At the r2SCAN+rVV10, harmonic level, NaGaTe2 (I4/mcm) shows an RMS displacement of Te along one axis at 298 K (r2SCAN+rVV10) of 0.1271 Å.
At the r2SCAN+rVV10, harmonic level, Y$_{5}$SbTe$_{4}$ (I4/mmm) shows an RMS displacement of Te along one axis at 298 K (r2SCAN+rVV10) of 0.1027 Å.
According to r2SCAN+rVV10, harmonic, La$_{5}$Sb$_{4}$Te (Immm) has an RMS displacement of Te along one axis at 298 K (r2SCAN+rVV10) of 0.0929 Å.